Calculated properties

r2SCAN gives a Ga atom (neighbours O at 1.82, 1.83, 1.83 and 1.84 Å; nearest metal Ga at 2.83 Å; 2.02 Å from the defect) at an O vacancy (charge +2; the missing O was bonded to 3 Ga; nearest metals Ga at 2.0 Å, Ga at 2.0 Å, Ga at 2.3 Å, Ga at 2.8 Å and Ga at 3.0 Å) in amorphous oxide of In and Ga in the atomic ratio 1:5 (remark: not checked against measurements; a learned potential made the glass; without the cell's charged background, about 0.2 eV higher per unit of positive charge; with the core hole its sign may differ) a Ga 1s XPS binding energy shift (initial-state approximation) referenced to the mean of all Ga sites in the defect-free film of 0.34 eV and a Ga 1s binding energy shift in the initial-state approximation, relative to the same atom without the defect of 1.01 eV.

r2SCAN gives a Ga atom (bonded to 4 O; 3.62 Å from the defect) at an O vacancy (charge +2; the missing O was bonded to 2 Ga and 1 Zn; nearest metals Zn at 1.7 Å, Ga at 2.2 Å, Ga at 2.6 Å, Ga at 3.1 Å and Zn at 3.1 Å) in amorphous oxide of Ga and Zn in the atomic ratio 2:1 (remark: not checked against measurements; a learned potential made the glass; includes a lasting rearrangement of the glass; without the cell's charged background, about 0.2 eV higher per unit of positive charge; with the core hole its sign may differ) a Ga 1s XPS binding energy shift (initial-state approximation) referenced to the mean of all Ga sites in the defect-free film of -0.16 eV and a Ga 1s binding energy shift in the initial-state approximation, relative to the same atom without the defect of -0.06 eV.